crystal; space group; case; method; remark; result; experiment
tetragonal AgZn2TlS4; I-42m; -; HSE06 hybrid DFT; -; me* 0.16 m_0; -
kotulskite (palladium monotelluride); -; (10-10) surface plane, 3.6 Å thick film; HSE06 hybrid DFT; -; computed energy gap 0.00 eV; bulk PdTe (NiAs type, P63/mmc): band gap = 0 eV (a metal, no gap)
Mg2PbS3; P-3m1; -; HSE06 hybrid DFT; -; computed energy gap 1.86 eV; -
NbRuNiAl; F-43m; (110) surface, 4.3 Å film; PET-OMat-S (machine-learned potential); -; surface energy 1.84 J m-2; -
monoclinic LaZnAl; C2/m; -; r2SCAN+SOC; -; computed energy gap 0.00 eV; -
orthorhombic EuCu2Ge2; Fmmm; -; DFT (PBEsol); -; magnetization M 1.34 μB/atom; -
monoclinic Cd2HgZn3Se6; Cm; substitutional sulfur impurity at the selenium site (S_Se) (next to 1 Cd, 2 Hg and 1 Zn), substituted fraction x = 1/18; HSE06 hybrid DFT; -; energy of substitution -0.01 eV; -
trigonal Pt3S2Se2Te2; P3m1; substitutional arsenic impurity at the sulfur site (As_S) (site 2 of 2), substituted fraction x = 1/8; HSE06+D3(BJ); doubtful: it includes the strain energy of another functional's geometry; energy of substitution -0.34 eV; -
Sr2Ir3CuGe4; C222; Si substituting for Ge (site 1 of 3), 1 in 12; AM05; -; DOS within ~0.4 eV of EF 0.574 states/eV per atom; -
hexagonal Au3Ag; P6_3/mmc; -; DFT-LDA; doubtful; DOS within ~0.4 eV of EF 0.227 states/eV per atom; -
orthorhombic ordered Sn0.125Ge0.125Si0.75; Pmm2; neutral silicon vacancy (V_Si) (site 3 of 6), supercell of 32 atoms; MGGAC; -; "net spin magnetisation per cell 0.001 Bohr magnetons; max. atomic spin moment ms 0.001 Bohr magnetons"; -
monoclinic Sc3Zn7Ga2; C2/m; -; MACE-MPA-0 (machine-learned potential); -; volume 16.6 Å^3/atom; -